First-principles data

compound & symmetry & method & average Se nearest-neighbor distance [Å] & average S nearest-neighbor distance [Å] \\
\hline
Sb8SeS11 & Pm & PBE+D3(BJ) & 2.715 & 2.547 \\